Calculated properties

dimer-reconstructed Si$_{0.5}$Ge$_{0.5}$(100) bearing OH on Si and H on Ge in all dimers, in an alternating left-right pattern along the row, C atom (in C2H6In; bonded to 3 H and In; one of 2 alike) of the adsorbed product of the step O-H* + InMe3 → O-InMe2* + CH4, coverage = 0.82/nm2 by HSE06 ΔSCF on r2SCAN+rVV10 geometries (remark: its lab check passed, but had no case like this; one random arrangement of the alloy; the product may have lower forms) => C 1s BE (vs. E$_{vac}$ of the adsorbate-free surface, one-point calibration to experiment) 288.58 eV
pristine α-Al$_2$O$_3$(1$\bar{1}$02), C atom (in C5H7O2; bonded to 3 H and C; one of 2 alike) of reacted acetylacetone (enol) (split into C5H7O2 (on Al) and H (on O)), coverage = 0.82/nm2 by r2SCAN ΔSCF on r2SCAN+rVV10 geometries (remark: other products may be lower) => C 1s BE (vs. E$_{vac}$ of the adsorbate-free surface, one-point calibration to experiment) 290.42 eV
hydroxylated monoclinic HfO$_2$ (001) facet with 7.6 μ-OH groups per nm², C atom (in C4HF6; bonded to 2 F and C) of reacted hexafluorobutadiene (turned into C4HF6 (with H from the slab, on Hf and O)), coverage = 0.95/nm2 by HSE06 ΔSCF on r2SCAN+rVV10 geometries (remark: its lab check passed, but had no case like this; other products may be lower; less sure, as electrons probably drifted into a level that the hole pulls down) => C 1s BE (vs. E$_{vac}$ of the adsorbate-free surface, one-point calibration to experiment) 295.63 eV
α-cristobalite SiO2(101) with 4.9 single silanols per nm², C atom (in C2H6AlO; bonded to 3 H and Al) of the adsorbed product of the step O-AlMe2* + N2O → O-AlMe(OMe)* + N2 (earlier: AlMe3 monomer binds at O-H and loses Me as CH4), coverage 0.61 per nm² by HSE06 ΔSCF on r2SCAN+rVV10 geometries (remark: its lab check passed, but had no case like this; the product may have lower forms) => C 1s BE (vs. E$_{vac}$ of the adsorbate-free surface, one-point calibration to experiment) 289.14 eV
dimerized Si(100) (2×1) with a monolayer of Cl, one on each dimer atom, C atom (in C4H11O3P; bonded to 2 H and 2 C; C-C 1.53 Å) of reacted BuPO3H2 (bonded to the surface, from which Cl came loose), coverage = 0.42/nm2 by PBEsol ΔSCF on r2SCAN+rVV10 geometries (remark: its lab check passed, but had no case like this; other products may be lower) => C 1s BE (vs. E$_{vac}$ of the adsorbate-free surface, one-point calibration to experiment) 290.66 eV
bare r-TiO$_2$(110) (rutile phase), C atom (in CH3O; bonded to 3 H and O) of the adsorbed product of the step MeOH → OMe* + H* (MeOH dissociates at a bond to H), coverage = 0.87/nm2 by HSE06 ΔSCF on r2SCAN+rVV10 geometries (remark: the product may have lower forms) => C 1s BE (vs. E$_{vac}$ of the adsorbate-free surface, one-point calibration to experiment) 291.96 eV
hydroxylated monoclinic ZrO$_2$ ($\bar{1}$11) facet with 4.5 μ-OH groups per nm², C atom (bonded to H, 2 C and Zr; one of 2 alike) of intact adsorbed ZrCp(NMe2)3, coverage = 0.75/nm2 by PBEsol ΔSCF on r2SCAN+rVV10 geometries (remark: its lab check passed, but had no case like this; partly dissociated, with a bond stretched by over 18%; a bond of the surface opens) => C 1s BE (vs. E$_{vac}$ of the adsorbate-free surface, one-point calibration to experiment) 288.41 eV
clean Ru(0001) surface, C atom (bonded to 3 H and O; one of 3 alike) of intact adsorbed Si(nPr)(OMe)3, coverage = 0.63/nm2 by r2SCAN ΔSCF on r2SCAN+rVV10 geometries (remark: its lab check passed, but had no case like this) => C 1s core-level binding energy relative to E$_F$ (calibrated against one experimental peak) 286.45 eV
clean W(110) surface, C atom (in C2H6Ga; bonded to 3 H and Ga, and to W of the surface) of the adsorbed product of the step GaMe3 → GaMe2* + Me*, coverage = 0.88/nm2 by r2SCAN ΔSCF on r2SCAN+rVV10 geometries (remark: its lab check passed, but had no case like this; the product may have lower forms) => C 1s core-level binding energy relative to E$_F$ (calibrated against one experimental peak) 283.38 eV
β-Si3N4(0001) with 6.0 NH2 and 6.0 NH per nm², C atom (in a molecule with no bond to the surface; bonded to 2 H, N and C; C-N 1.46 Å, C-C 1.53 Å; one of 5 alike) of intact adsorbed Ta(NtBu)(NEt2)3, coverage 0.67 per nm² by PBEsol ΔSCF on r2SCAN+rVV10 geometries (remark: its lab check passed, but had no case like this) => C 1s BE (vs. E$_{vac}$ of the adsorbate-free surface, one-point calibration to experiment) 290.23 eV
AlN(0001) with OH (θ = 3/4) and H$_2$O (θ = 1/4) coadsorbed on separate top-layer Al atoms, C atom (in C2H3O2; bonded to 2 O and C) of reacted acetic acid (split into C2H3O2 (on Al) and H (on O)), coverage = 1.00/nm2 by r2SCAN ΔSCF on r2SCAN+rVV10 geometries (remark: its lab check passed, but had no case like this; the slab has an unscreened polarization field; the surface is metastable, as it has a lower form; the slab's own field lowers the top's lines by roughly 0.55 eV against the substrate's; other products may be lower; less sure, as electrons probably drifted into a level that the hole pulls down) => C 1s BE (vs. E$_{vac}$ of the adsorbate-free surface, one-point calibration to experiment) 294.00 eV